DFT results

rev-vdW-DF2 gives HfZrMo₂N₄ in P3m1, #156 a volumetric mass density of 8.128 g/cm^3, an avg. NN distance r_NN of 2.083 angstrom, a cell parameter a of 3.146 angstrom, a c of 12.34 angstrom and a mean distance between the molybdenum site and the 3 closest atoms of 2.035 angstrom.

GGA-PBEsol gives Ta₃Ti₃In₂ in I4mm, #107 (remark: without LO-TO splitting) a highest phonon wavenumber at q = 0 (without LO–TO splitting) of 251 cm⁻¹.